TaNbSi2C4 in P3m1, -4.5% biaxial strain in the (10-10) plane / PET-OMat-S (machine-learned potential) / lowest optical-branch frequency at the BZ center (negative for an imaginary mode) 45.58 cm^-1
CuSiAsTe in R3m / PBEsol+D3 / DOS within ~0.2 eV of E_F 0.294 states/eV per atom / mean Fermi velocity ⟨v_F⟩ 4.150 10⁵ m/s
AgLaO in P4/nmm / BLYP / enthalpy of formation -2.19 eV per atom
Sb₂OSeS in P1 / AM05 / harmonic mean of the directional hole effective masses 0.286 m0
ordered Al₀.₇₅Ga₀.₂₅N in Amm2 / MACE-MPA-0 (machine-learned potential) / average volume per atom 11.4 Å3/atom
RuRb₄O₄ in C2/m / PBEsol (remark: doubtful: the gap is so narrow that the bands may be inverted) / electron effective mass 3.70 m0
PbSr₃O₄ in Amm2 / HSE06 / lowest optical-branch frequency at the BZ center (negative for an imaginary mode) -148.9 cm^-1
Cd2SeTe in P4/nmm / PBEsol / enthalpy of formation -0.34 eV per atom
Cu₃W in Pm3̄m, in the WRu₃ lattice / HSE03 / DOS within ~0.2 eV of E_F 0.621 states/eV per atom / spin polarization near E_F -60.92 % / highest spin moment of any atom 1.392 μB
WC-type NbN / AM05 / computed bandgap 0.00 eV [expt.: NbN (phase not stated): band gap 0 eV (a metal, no gap)]
Al₄NiPt₂Co in Cmmm / PBEsol (remark: without LO-TO splitting) / highest optical phonon frequency at Γ 388 cm^-1
Sr3CaPt4Ga2 in C2 / MACE-MPA-0 (machine-learned potential) / isotropic shear modulus μ (Hill approximation) 31.32 GPa / Young's modulus E in the Hill approximation 80.76 GPa / Γ-point frequency of the computational cell's topmost phonon branch 179.3 cm^-1 / mixing enthalpy with respect to Immm Ca₂Pt₂Ga and Immm Sr₂Pt₂Ga 7.063 meV/atom / Poisson's ratio (Voigt–Reuss–Hill average) 0.289 / longitudinal wave velocity of the polycrystalline aggregate 3.496 km/s